DFT-r2SCAN gives P on Si's site next to interstitial F in 4H-SiC (space group P63mc) (4H polytype, charge 0, Cs symmetry, local vibrational mode: the 2nd highest of 2 found about its light atoms, mostly of atoms other than the defect's P and F, in a phonon gap) (remark: further local modes may be missing) a squared amplitude of the normalised mass-weighted eigenvector on a C atom 1.85 Å from the defect P, larger of 2 such values of 0.39, a lower of the kinetic energy distribution (KED) fractions for the 2 carbon atoms 1.85 Å from the defect's phosphorus of 0.28, a squared amplitude of the normalised mass-weighted eigenvector on a C atom 1.82 Å from the defect P, larger of 2 such values of 0.04, a lower of the kinetic energy distribution (KED) fractions for the 2 carbon atoms 1.82 Å from the defect's phosphorus of 0.04 and a mode KE fraction on one Si (1.87 Å from defect F) of 0.02. DFT-r2SCAN predicts that substitutional B on the Ga site next to a N self-interstitial (B_{Ga}–N_{i}) in wurtzite gallium mononitride (charge -1, Cs symmetry, local vibrational mode: the 6th highest of 10, in a phonon gap) has a kinetic energy distribution (KED) fraction for the N atom in the defect of 0.21, a mode kinetic energy fraction on N at 1.65 Å from the defect's B of 0.17, a kinetic energy distribution (KED) fraction for the B atom in the defect of 0.15, a mode kinetic energy fraction on N at 1.69 Å from the defect's B of 0.11, a mode kinetic energy fraction on N at 1.70 Å from the defect's B of 0.10 and a fraction of the mode's kinetic energy on one N atom 1.48 Å from the defect N atom of 0.04. DFT-r2SCAN gives substitutional N on the P site next to H at an interstitial site (N_{P}–H_{i}) in zinc-blende gallium monophosphide (charge +1, C3v symmetry, local vibrational mode: the 4th highest of 4) a kinetic energy distribution (KED) fraction for the N atom in the defect of 0.64, a kinetic energy distribution (KED) fraction for the H atom in the defect of 0.04, a squared amplitude of the normalized mass-weighted eigenvector on a Ga atom 2.06 Å from the defect N, largest of 3 such values of 0.03, a 2nd largest fractional contribution to the mode kinetic energy among the 3 Ga neighbours 2.06 Å away from the N of the defect of 0.03, a squared amplitude of the normalised mass-weighted eigenvector on a Ga atom 2.06 Å from the defect N, 3rd largest of 3 such values of 0.03 and a vibration angle of the defect's N atom from a ⟨111⟩ direction of 0 deg.